crystal  symmetry  case  functional  remark  result
BAs (F-43m) with a substitutional silicon concentration of 1.1×10²¹ cm⁻³ (3.12% of the arsenic sublattice)  -  periodically repeated neutral dopants, lattice constants fixed at the undoped r2SCAN values, no SOC  HSE06 on r²SCAN geometries  not checked against measurements  Fermi level below the valence band edge (undoped host with as many holes in jellium) 0.392 eV
hydroxylated (-111) surface of monoclinic ZrO2, bearing 4.5 bridging OH groups per square nanometre  -  reaction O-Zr(C5H5)(NMe2)2* + O3 → O-Zr(C5H5)(NMe2)(NMeCH2-OOOH)* (oxidant's insertion; following O-H* + ZrCp(NMe2)3 → O-Zr(C5H5)(NMe2)2* + HNMe2; the grafted Zr is bonded to two O of the surface), 1.33 nm² supercell  rev-vdW-DF2//r²SCAN+rVV10  not checked against measurements; a barrierless path may exist; a lower path may exist; a spin crossing wasn't calculated; one determinant describes ozone poorly; other bonds change too  transition-state energy (relative to the separated reactants) -0.23 eV; reverse barrier (from an intermediate) 2.35 eV
4H-SiC (P63mc) with In on 0.781% of the C sites (3.8×10²⁰ cm⁻³)  -  periodic array of neutral dopants, site beside 4 Si (hexagonal), at the undoped r2SCAN lattice, site symmetry 3m, no spin-orbit coupling  LAK on r²SCAN geometries  not checked against measurements; another form is close in energy, and other methods may prefer it  calculated mean energy of the second-lowest minority-spin In p level in the gap (above the valence band edge) 1.79 eV; calculated bottom of the second-lowest minority-spin In p level in the gap (above the valence band edge) 1.60 eV; calculated top of the second-lowest minority-spin In p level in the gap (above the valence band edge) 2.00 eV; filling of the second-lowest minority-spin In p level in the gap 51 %; share on In of the second-lowest minority-spin In p level in the gap 32 %
an O vacancy near the interface of HfO2 on Ge(001)  -  2.4 Å into the amorphous HfO2 from interface 1, the upper (001) face of Ge against HfO2, at a site bonded to 3 Hf  TASK  one site in one model; shallow levels aren't counted; a lower structure may be missing  stable charge across the gap of Ge 2 e
otherwise clean InP(111)A-2x2  -  reaction H* + H* → H2(g) (recombinative desorption) at two bonded surface atoms (In-H and P-H), 1.80 nm² supercell  RPBE//r²SCAN+rVV10  not checked against measurements  reaction energy (to the separated products) -0.12 eV; reaction energy (to the adsorbed products, before desorption) -0.09 eV; desorption energy of the gaseous product -0.03 eV
reaction Si3H8* → SiH3SiH2* + SiH3* on Ru/Si-terminated CsCl-type RuSi(110) precovered with 2.1 tmm per nm²  -  0.97 nm² cell, tmm: trimethylenemethane  harmonic transition-state theory on r²SCAN+rVV10//rev-vdW-DF2  the same calculation in rev-vdW-DF2 missed its lab check on clean surfaces' barriers; an adsorbate has partly split; it may split as it lands; the barrier may be far too high, as the path may not begin at the reactant's lowest pose; the layer rearranges into a higher form than its reference, and a lower one may exist  log10 of the forward rate constant in s⁻¹ (200 °C) -9.7; log10 of the forward rate constant in s⁻¹ (300 °C) -5.5; log10 of the forward rate constant in s⁻¹ (400 °C) -2.6
fifth transition state in the aqueous cleavage of the Si-N bond of Si(NH2)F2-N(SiH3)2 (a cluster model of silicon nitride) by HF2⁻ with NH4⁺  -  3 further explicit waters, etchant at 1 mol/L, its parts already together, associative path; at this point: Si-N breaks  ωB97M-V/SMD//B3LYP-D4  -  Si-N Wiberg bond order (bond to the leaving group) 0.06; intrinsic atomic orbital charge on the central Si 2.04 e; intrinsic atomic orbital charge on the leaving N -1.18 e
(110) surface of germanium with every outermost atom terminated by a single hydrogen atom  -  etch step (*Ge)(*GeH)2GeH + NF2(g) → (*Ge)(*GeH)2Ge• + NHF2(g) (NF2• taking H), cell area 1.36 nm²  r²SCAN+rVV10  -  change in the cell's outward dipole (at the transition state, from the surface before the step) -0.20 e Å; Hirshfeld charge of the reacting Ge atom (at the transition state) 0.03 e; Hirshfeld charge of the reacting H atom (at the transition state) -0.04 e; Hirshfeld charge of the reacting N atom (at the transition state) 0.10 e; change in the cell's outward dipole (after the step, with any gaseous product gone, from the surface before the step) -0.02 e Å
otherwise H-covered Si(001)-2×1  -  reaction GeH3SiH3(g) → GeH3* + SiH3* (dissociative adsorption) at neighbouring atoms of two dimers in one row (bare Si and bare Si), 2.36 nm² cell  RPBE//r²SCAN+rVV10  not checked against measurements  adsorption energy before reaction (negative if bound) 0.11 eV; reaction energy (from the separated reactants to the product, at the best site found) -2.08 eV
Ru at the coincidence interface of Rh(111) with N-terminated wurtzite AlN(000-1)  -  one solute atom per 0.75 nm², matched at 4:3 surface cells, rotated by 30°, AlN strained by -0.1% and -0.1%  DFT (r2SCAN)  not checked against measurements; an idealized interface, with no sites tried inside the AlN  segregation energy from a substitutional site in bulk Rh (negative if bound) (most stable site) -0.08 eV
reaction Mo(PhEt)2* + O* → Mo(cyclo[C(CHCH3)CHCHCHCHCH])(PhEt)* + OH* on Mo(321) precovered with 7.8 O per nm²  -  1.67 nm² cell, PhEt: ethylbenzene  optB88-vdW//rev-vdW-DF2  the same calculation in rev-vdW-DF2 missed its lab check on clean surfaces' barriers; a pose with a barely broken bond is lower; an adsorbate's ring lies on the surface, and has nearly left its metal; an adsorbed state may be short-lived; the layer rearranges into a higher form than its reference, and a lower one may exist; the barrier may be far too high, as the path may not begin at the reactant's lowest pose; only an estimate, as no saddle converged  activation barrier from the separately adsorbed reactants 1.83 eV
a-InGaZnO (In:Ga:Zn = 2:1:3)  -  Zn atom (bonded to 4 O; 3.70 Å from the defect) at an O vacancy (charge 0; the missing O was bonded to 2 In and 2 Zn; nearest metals In at 1.3 Å, Zn at 2.1 Å, In at 2.4 Å, Zn at 3.1 Å and Zn at 3.1 Å)  DFT (r2SCAN)  such values missed their lab check; a learned potential made the glass  quadrupole coupling C_Q of ⁶⁷Zn 29.9 MHz; field-gradient asymmetry η 0.12
amorphous Ga-Zn oxide (Ga:Zn = 1:2)  -  Zn atom (bonded to 4 O; 3.18 Å from the defect) at interstitial H (charge -1; as H on metal; nearest metals Zn at 1.6 Å, Ga at 2.9 Å, Zn at 3.0 Å, Zn at 3.2 Å and Ga at 3.4 Å)  DFT (r2SCAN)  such values missed their lab check; a learned potential made the glass; usually not the lowest form at this charge  quadrupole coupling C_Q of ⁶⁷Zn 15.1 MHz; field-gradient asymmetry η 0.59
non-crystalline Si3N4 with 4.3 F and 4.3 NH terminations per nm²  -  C atom (in C2H3O2; bonded to 3 H and C) of reacted acetic acid (split into C2H3O2 (on Si) and H (on N)), θ = 0.86 nm⁻²  PBEsol ΔSCF on r²SCAN+rVV10 geometries  not checked against measurements; one small patch, and a learned potential made the glass; the surface is metastable, as it has a lower form; other products may be lower  core-level C 1s binding-energy shift (relative to C bonded to 3 H and C in gaseous AcOH) -0.93 eV
AbbA BaC-stacked HfSSe/GaSe heterobilayer with HfSSe on top, ordered Se-Hf-S from the bottom  -  atomic planes listed from the bottom, A/B/C for anions, layers strained to share one in-plane unit cell  DFT-LDA  not checked against measurements  valence band maximum relative to the vacuum above -5.837 eV; conduction band minimum relative to the vacuum above -5.228 eV
the reaction Ir(CH2CHCH2)3* → Ir(CH2CHCH2)2* + CH2CHCH2* on Ir(211) precovered with 7.7 CO per nm²  -  1.82 nm² cell  harmonic transition-state theory on optB88-vdW//rev-vdW-DF2  the same calculation in rev-vdW-DF2 missed its lab check on clean surfaces' barriers; may be too fast, as any rise to the separated fragments isn't counted  log10 of the forward rate constant in s⁻¹ (200 °C) 8.1; log10 of the forward rate constant in s⁻¹ (300 °C) 8.9; log10 of the forward rate constant in s⁻¹ (400 °C) 9.4
amorphous GaZnO_x (Ga/Zn = 5/1)  -  O atom (bonded to 2 Ga and 2 Zn; 3.75 Å from the defect) at an O vacancy with one H 2.4 Å away (charge -1; as H on metal; the missing O was bonded to 3 Ga; the metals nearest to the vacant site are Ga at 1.5 Å, Ga at 1.7 Å, Ga at 2.1 Å, Ga at 3.1 Å and Zn at 3.4 Å)  HSE06 on r²SCAN geometries  such values missed their lab check; a learned potential made the glass; metals trap two of the electrons; the sign means little, as η is near 1  quadrupole coupling C_Q of ¹⁷O -2.94 MHz
atomic N adsorbed on bare anatase TiO2(001)  -  θ = 0.78 nm⁻²  r²SCAN+rVV10  not checked against measurements; the real surface's reconstruction is left out; the surface is metastable, as it has a lower form; a bond of the surface opens  adsorption energy (negative if bound) -2.86 eV; adsorption energy (against half a free N2 molecule) 1.93 eV
a-InGaZnO4 at a low density of 4.75 g/cm³  -  In atom (with a share of the trapped electrons; neighbours O at 2.12, 2.17 and 2.22 Å; H at 2.22 Å; nearest metal In at 2.92 Å; 1.65 Å from the defect) at an O vacancy holding one H (charge -1; as H on metal; the missing O was bonded to 3 In; nearest metals In at 1.7 Å, In at 1.7 Å, In at 2.2 Å, Zn at 3.1 Å and Zn at 3.3 Å)  HSE06 on r²SCAN geometries  such values missed their lab check, which had only other elements; a learned potential made the glass; it may ionize in a larger cell; metals trap two of the electrons, and in HSE06 such forms are almost never as stable as charge +1; the sign means little, as η is near 1  quadrupole coupling C_Q of ¹¹⁵In -327 MHz; field-gradient asymmetry η 0.92
alpha-GaN  -  Cu_Ga defect, neutral charge state, spin magnetic moment 2 μB  PBEsol (partly with r²SCAN force constants) + T-matrix  not checked against measurements; leaves out scattering by the defect's spin or reorientation; rough, as its electronic state depends on the k-points; sensitive to a small gap between the defect's levels  lowest resonant phonon-scattering frequency (sharp or broad, from the scattering phase shifts) 2.4 THz
R3m InGaZnO4 with 2.78% of the O atoms replaced by I (1.4×10²¹ cm⁻³)  -  Ga and Zn separated into different layers, periodic neutral dopants, 1Ga+3Zn neighbor site, undoped r2SCAN lattice parameters, w/o SOC  HSE06 on r²SCAN geometries  not checked against measurements; the valence band edge is ill-defined  calculated mean energy of the I p level in the gap (above the valence band edge) 0.20 eV; calculated bottom of the I p level in the gap (above the valence band edge) 0.07 eV; calculated top of the I p level in the gap (above the valence band edge) 0.29 eV; filling of the I p level in the gap 100 %; share on I of the I p level in the gap 36 %
the reaction Al(N(CH3)2)2(Cp)* → Al(N(CH3)2)(Cp)* + N(CH3)2* on Al/Cu-terminated θ-CuAl2(101)  -  -  optB88-vdW//rev-vdW-DF2  this method puts whole depositions too far uphill; the surface itself rearranges  reaction energy (each species adsorbed separately) -0.21 eV
the reaction HCHO* → HCO* + H* on Rh(111) precovered with 1.9 acac per nm²  -  1.57 nm² cell, acac: acetylacetonate  r²SCAN+rVV10//rev-vdW-DF2  the same calculation in rev-vdW-DF2 missed its lab check on clean surfaces' barriers; the slab's lower magnetic state isn't used  activation barrier from the adsorbed reactant 0.12 eV; reverse activation barrier from the separately adsorbed products 0.54 eV
HfSiO4  I41/amd  Cu on Hf's site, charge -1, spin 1, about C2v symmetry, nucleus: O with 1 Si at 1.63 Å and 2 Hf at 2.13 to 2.29 Å, 4.44 Å from the atom with the most spin, mean of 2 alike  PBEsol on HSE06 geometries  -  isotropic ¹⁷O hyperfine coupling a -1.83 MHz; axial ¹⁷O hyperfine coupling b (A∥ = a + 2b) -1.87 MHz; quadrupole coupling eQVzz/h of ¹⁷O -2.81 MHz; net spin on the atom (in its Voronoi cell) 0.022 electrons
interstitial O defect in the near-interface region of an amorphous Al2O3/bixbyite In2O3(001) stack  -  5.0 Å into the amorphous Al2O3 from interface 1, bonded to 2 Al + 1 O at charge 0, bonded to 3 Al at charge -2, Fermi level at the VBM of bixbyite In2O3, against O2 molecules  hybrid DFT (HSE06)  one site in one model; not checked against measurements  formation energy (charge 0) 1.08 eV
wurtzite AlN  P63mc  Mo on Al's site, charge 0, spin 1/2, about Cs symmetry, nucleus: Al with 4 N at 1.86 to 1.90 Å, 3.23 Å from the atom with the most spin, mean of 2 alike  DD-PBE0 on HSE06 geometries  the ground state is unsure  quadrupole coupling eQVzz/h of ²⁷Al -1.76 MHz; net spin on the atom (in its Voronoi cell) 0.001 electrons
amorphous GaZnO_x (Ga/Zn = 2/1)  -  Ga atom (bonded to 4 O; 3.14 Å from the defect) at interstitial H (charge +1; as a hydroxyl; nearest metals Ga at 2.3 Å, Ga at 2.6 Å, Ga at 2.7 Å, Ga at 3.1 Å and Ga at 3.3 Å)  HSE06 on r²SCAN geometries  such values missed their lab check; a learned potential made the glass; includes a lasting rearrangement of the glass  quadrupole coupling C_Q of ⁷¹Ga 17.5 MHz
amorphous InGaO_x (In/Ga = 2/1)  -  O atom (neighbours Ga at 1.94 Å (which has 4 O), In at 2.17 Å (5 O), In at 2.18 Å (6 O), In at 2.24 Å (6 O)), 1 eV broadening applied, energies calibrated with the experimental ZnO peak, for defect-free quenched realization 5 after reorganising to a lower-energy structure  LAK with a full core hole on r²SCAN geometries  not checked against measurements; a learned potential made the glass  peak cross-section of the O K-edge absorption (1st of 2 peaks) 1.57 Mb; peak cross-section of the O K-edge absorption (2nd of 2 peaks) 0.68 Mb
theta-Al2O3  -  gallium hopping between interstitial positions, path: the lowest for long-range travel along one line, charge +3  DFT (r2SCAN)  a rival form or path lies close; it may have changed its form; not checked against measurements  migration barrier at -2% biaxial strain in the (001) plane 0.870 eV
ferroelectric orthorhombic HfO2  -  nearest-neighbor Ti_Hf–Si_Hf pair, charge +1, spin 1/2, about C1 symmetry, nucleus: O with 1 Si at 1.83 Å and 2 Hf at 2.47 to 2.58 Å, with the most spin  hybrid DFT (HSE06)  a lower, rearranged state exists; the electron may be partly the host's own  principal ¹⁷O hyperfine value (smallest in size) 63.6 MHz; principal ¹⁷O hyperfine value (middle in size) 64.1 MHz; principal ¹⁷O hyperfine value (largest in size) -283 MHz; core-polarization part of the isotropic ¹⁷O hyperfine coupling 99.2 MHz
bare w-ZnO(10-10)  -  surface Zn atom (bonded to 3 O, and to C of the adsorbate; 0.3 Å above the adsorbate-free surface's top heavy atom) beside the adsorbed product of the step GaMe3 → GaMe2* + Me*, θ = 0.75 nm⁻²  r²SCAN ΔSCF on r²SCAN+rVV10 geometries  its lab check passed, but had no case like this; its calibration, in a metal, may not carry over; the product may have lower forms  core-level Zn 2p3/2 binding energy (from the vacuum level of the adsorbate-free surface, calibrated to one measured line) 1025.86 eV
a-SiOCN (11 at.% H, Si40O40N18C10H14 supercell)  -  reaction Si-C + HBr → Si-Br + H-C of one molecule with one Si-C bond, at a representative 1.88 Å Si–C bond, attacked Si coordinated by 2 O, 1 N and 1 C, leaving C by 2 H and 2 Si at 106°, 106° and 129° to the bond  rev-vdW-DF2 on r²SCAN+rVV10 geometries  not checked against measurements; the glass is a bond-switching model  energy of the molecule beside the bond before it reacts (relative to the free gas and the empty glass) -0.54 eV